| formula | case | method | remark | result |
|---|---|---|---|---|
| solid In2(C4H10N2O2)(Me)4 (C4H10N2O2 has SMILES CN([O-])CCN(C)[O-]) | molecular crystal, space group Pbcn, 4 formula units per primitive cell, hypothetical packing copied from the Ga analogue | rev-vdW-DF2 | the real compound may be bridged, and far less volatile | ⟨In–O⟩ 2.150 angstrom; ⟨In–C⟩ 2.172 angstrom; ⟨In–N⟩ 2.315 angstrom; smallest intermolecular H–H separation 2.18 angstrom; shortest C···H contact between neighbouring molecules 2.77 angstrom; shortest O···H contact between neighbouring molecules 2.74 angstrom |
| amorphous In-Sn-Zn oxide (In:Sn:Zn = 3:1:2) | - | r2SCAN | a learned potential made the glass; not checked against measurements | average length of In-O bonds 2.190 angstrom; average length of Sn-O bonds 2.082 angstrom; average length of Zn-O bonds 2.032 angstrom; average coordination number of In 5.63; average coordination number of Sn 5.82; average coordination number of Zn 4.35 |
| amorphous In-Ga-Sn-Zn oxide (In:Ga:Sn:Zn = 2:1:1:2) | - | r2SCAN | a learned potential made the glass; not checked against measurements | average length of In-O bonds 2.197 angstrom; average length of Ga-O bonds 1.900 angstrom; average length of Sn-O bonds 2.083 angstrom; average length of Zn-O bonds 2.045 angstrom; average coordination number of In 5.68; average coordination number of Ga 4.45 |
| amorphous oxide of indium and gallium, metal atomic ratio 2:1 | - | r2SCAN | a learned potential made the glass | average length of In-O bonds 2.190 angstrom; average length of Ga-O bonds 1.918 angstrom; average coordination number of In 5.67; average coordination number of Ga 4.59; average coordination number of O 3.54 |
| amorphous oxide of indium and tin, metal atomic ratio 5:1 | - | r2SCAN | a learned potential made the glass; not checked against measurements | average length of In-O bonds 2.195 angstrom; average length of Sn-O bonds 2.079 angstrom; average coordination number of In 5.67; average coordination number of Sn 5.77; average coordination number of O 3.59 |
| solid In2(C7H17N2O)2(Me)4 (C7H17N2O has SMILES CN(C)CC([O-])CN(C)C) | molecular crystal, space group P-1, 1 formula unit per primitive cell, an ordered model of a disordered crystal | rev-vdW-DF2 | - | ⟨In–O⟩ 2.231 angstrom; ⟨In–C⟩ 2.172 angstrom; smallest intermolecular H–H separation 2.16 angstrom; shortest C···H contact between neighbouring molecules 2.84 angstrom; smallest intermolecular C–C separation 3.65 angstrom; shortest In···C contact between neighbouring molecules 3.96 angstrom |
| amorphous oxide of indium and zinc, metal atomic ratio 1:5 | - | r2SCAN | a learned potential made the glass | average length of In-O bonds 2.180 angstrom; average length of Zn-O bonds 2.002 angstrom; average coordination number of In 5.36; average coordination number of Zn 4.11; average coordination number of O 3.99 |
| solid In(CH2tBu)(acac)(Me) (CH2tBu has SMILES CC(C)(C)[CH2-]) | molecular crystal, space group P21/c, 4 formula units per primitive cell | rev-vdW-DF2 | - | ⟨In–O⟩ 2.273 angstrom; ⟨In–C⟩ 2.171 angstrom; smallest intermolecular H–H separation 2.01 angstrom; shortest C···H contact between neighbouring molecules 2.78 angstrom; smallest intermolecular O–O separation 2.87 angstrom; shortest In···O contact between neighbouring molecules 2.60 angstrom |